First-principles data

MACE-MPA-0 (machine-learned potential) predicts that CdIrO₃ (Cmcm, orthorhombic) has an energy of formation of -0.9 eV/atom.